Calculations on the (101) tetragonal NiGd$_2$O$_4$ surface (space group I4/mmm) (outermost layer NiO, subsurface O, from the bulk band edges) with r2SCAN+U yield an electron affinity χ of 2.35 eV.
With HSE06, we obtain for the (11$\bar{2}$) beta-ruthenium tetraphosphide surface (space group P$\bar{1}$) (outermost layer P, subsurface P, 2 P, P, P and 3 Ru, from the bulk band edges) an electron affinity χ of 4.19 eV.
Calculations on the (001) α-KErW surface (outermost layer O, subsurface O, O and O, from the bulk band edges) with HSE06 (remark: 4f levels left out) yield an electron affinity χ of 3.49 eV.
Calculations on the (111) cubic RuVAs surface (space group F$\bar{4}$3m) (outermost layer As, subsurface Ru, from the bulk band edges) with r²SCAN yield an electron affinity χ of 4.82 eV.
Calculations on the (110) monoclinic WRb$_2$Br$_6$ surface (space group C2/m) (outermost layer RbBr$_3$, subsurface W, from the bulk band edges) with r2SCAN+U+rVV10 yield an electron affinity χ of 4.59 eV.
With r2SCAN+rVV10, we obtain for the (110) monoclinic Au$_2$MgF$_8$ surface (space group C2/m) (outermost layer F, subsurface AuF, from the bulk band edges) an electron affinity χ of 7.38 eV.
Calculations on the (001) monoclinic V$_2$ZnCuO$_7$ surface (space group C2) (outermost layer Zn, subsurface O, from the bulk band edges) with r²SCAN yield an electron affinity χ of 5.13 eV.
With HSE06, we obtain for the (110) monoclinic GaAgTeSe surface (space group Cc) (outermost layer Se, subsurface Ga, from the bulk band edges) an electron affinity χ of 4.54 eV.
With r2SCAN+U, we obtain for the (010) orthorhombic WYO$_4$ surface (space group Cmmm) (outermost layer O, subsurface YWO$_2$, from the bulk band edges) an electron affinity χ of 4.24 eV.
Calculations on the (11-23) surface of HoAl3(BO3)4 (space group R32) (ending in O (out of Al2BO) over half a plane of B, Ho, half a plane of O, O, O (out of 3 O), AlBO (out of Al2BO), 2 O, half a plane of O and Al, from the bulk band edges) with HSE06 (remark: 4f levels left out) yield an electron affinity χ of 0.90 eV.
With r²SCAN, we obtain for the (010) surface plane of bridgmanite (magnesium metasilicate) (outermost layer O, subsurface Si, from the bulk band edges) an electron affinity χ of 1.10 eV.
Calculations on the (110) orthorhombic gallium(III) arsenate surface (space group C222$_1$) (outermost layer GaO, subsurface O, from the bulk band edges) with r²SCAN yield an electron affinity χ of 4.96 eV.
With r2SCAN+rVV10, we obtain for the (10$\bar{1}$1) rhombohedral In$_2$CaAs$_2$ surface (space group R$\bar{3}$m) (outermost layer In, subsurface As, from the bulk band edges) an electron affinity χ of 3.37 eV.
Calculations on the (001) monoclinic silver indium pyrophosphate surface (space group P2$_1$/c) (outermost layer a half layer of O, subsurface a half layer of O, P, P, O, O, a half layer of O, a half layer of O, O, Ag, 2 In, Ag, O, 2 O, 2 O, O, O, P, P, P, P, O, O, 2 O, 2 O and O, from the bulk band edges) with r²SCAN yield an electron affinity χ of 6.94 eV.
With r²SCAN, we obtain for the (001) surface of CuAu-ordered GaAlAs2 (space group P-4m2) (ending in half a plane of Ga over As, from the bulk band edges) an electron affinity χ of 3.64 eV.
With HSE06, we obtain for the (001) orthorhombic Sr$_2$PO$_3$N surface (space group Pnma) (outermost layer Sr, subsurface 2 O, from the bulk band edges) an electron affinity χ of -1.31 eV.
With r2SCAN+rVV10, we obtain for the (011) orthorhombic CuYBaSe$_3$ surface (space group Cmcm) (outermost layer Cu, subsurface Se, from the bulk band edges) an electron affinity χ of 4.08 eV.
With r²SCAN, we obtain for the (100) ferroelectric orthorhombic hafnium(IV) oxide surface (outermost layer O, subsurface O and Hf, from the bulk band edges) an electron affinity χ of 3.05 eV. As measured, HfO2 (phase not stated) has an electron affinity of 2.7 eV.
Calculations on the (100) monoclinic MgCuLaS$_3$ surface (space group P2$_1$/m) (outermost layer S, subsurface Mg, from the bulk band edges) with HSE06 yield an electron affinity χ of 4.34 eV.
With r2SCAN+rVV10, we obtain for the (100) tetragonal GdRbTe$_4$ surface (space group P4/nbm) (outermost layer 2 Te, subsurface RbGd, from the bulk band edges) an electron affinity χ of 3.74 eV.
Calculations on the (110) surface of SrRuO3 (space group Cm) (ending in Sr over O and Sr, from the bulk band edges) with r²SCAN yield an electron affinity χ of 2.64 eV.
With HSE06, we obtain for the (100) PbFCl-type zirconium oxide sulfide surface (outermost layer ZrOS, subsurface ZrOS, from the bulk band edges) an electron affinity χ of 4.76 eV.
With HSE06, we obtain for the (001) orthorhombic dicalcium ruthenate surface (space group Pbca) (outermost layer O, subsurface Ca, from the bulk band edges) an electron affinity χ of 1.64 eV.
With r2SCAN+rVV10, we obtain for the (001) monoclinic Sn$_2$Zn$_2$As$_3$P surface (space group C2) (outermost layer a half layer of As, subsurface Zn, from the bulk band edges) an electron affinity χ of 4.22 eV.